When LaMg5Pt2 (Immm) is calculated with r2SCAN, the R(450 nm) is 62 %, the R(550 nm) is 64 %, the R(633 nm) is 71 % and the R(650 nm) is 72 %. We ran r2SCAN on Rb2RuO4 (Pnma) and found that its conduction-band effective mass is 36.00 m₀. We ran r²SCAN+rVV10 on CaMgPBr (R-3m) and found that its phosphorus 3p occupation number per atom is 5.0, its centroid of the occupied P 3p PDOS (E_VBM = 0) is -1.46 eV, its bromine 4p occupation number per atom is 5.7 and its centroid of the occupied Br 4p PDOS (E_VBM = 0) is -2.75 eV. When Ba2InGa4Al3 (P-4m2) is calculated with r2SCAN, the average Bader volume per Ba atom is 26.6 Å³, the average Bader volume per In atom is 25.4 Å³, the average Bader volume per Ga atom is 26.8 Å³ and the average Bader volume per Al atom is 16.6 Å³. We ran r2SCAN on Ti2PtAu (P4/mmm) and found that its logarithmic volume derivative of the magnetic moment is 0.89 and its bulk modulus of elasticity is 175 GPa. When CsCuSb2Cl8 (P-1) is calculated with r²SCAN+rVV10, the antimony 5p occupation number per atom is 2.1, the chlorine 3p occupation number per atom is 5.5 and the centroid of the occupied Cl 3p PDOS (E_VBM = 0) is -3.38 eV. We ran r2SCAN on NiPdTe3 (Cmc2_1) and found that its average Bader volume per Ni atom is 13.0 Å³, its average Bader volume per Pd atom is 17.9 Å³ and its average Bader volume per Te atom is 27.4 Å³. We ran r2SCAN on AgZn2In2 (P4/mbm) and found that its mean atoms-in-molecules (AIM) charge on Ag is -0.31 e, its mean atoms-in-molecules (AIM) charge on Zn is -0.07 e and its mean atoms-in-molecules (AIM) charge on In is 0.23 e. We ran r²SCAN+rVV10 on Bi2AsS (R-3m) and found that its Fermi-level DOS including spin-orbit effects is 0.42 per eV per atom. When MgCoRhSn (F-43m) is calculated with r2SCAN, the average Bader volume per Mg atom is 5.2 Å³, the average Bader volume per Co atom is 15.3 Å³, the average Bader volume per Rh atom is 21.6 Å³ and the average Bader volume per Sn atom is 18.4 Å³. When TbCo2Ge2 (I4/mmm) is calculated with r2SCAN, the absorption cross section per particle volume (C_abs/V) for a small sphere immersed in water, 400 to 700 nm is 17 μm²/μm³ and the absorption cross section per particle volume (C_abs/V) for a small sphere immersed in water, 700 to 1350 nm is 8.3 μm²/μm³. When LaNiAl3 (I4mm) is calculated with r2SCAN, the interband ε_2 at 3 eV is 15 and the interband ε_2 at 5 eV is 9.6. We ran r²SCAN + SOC on C6H14ClNO6 (P2_1) and found that its valence-band spin splitting is 0.00 meV and its conduction-band spin splitting is 0.00 meV. When InAlVF6 (P312) is calculated with r²SCAN+U, the K_0 is 43 GPa. When Rb3Y2InS6 (C2/m) is calculated with r²SCAN+rVV10, the conduction-band effective mass is 0.77 m₀. When Ti5Ge3 (I4/mcm) is calculated with r2SCAN, the magnetic moment per atom is 0.00 μB/atom.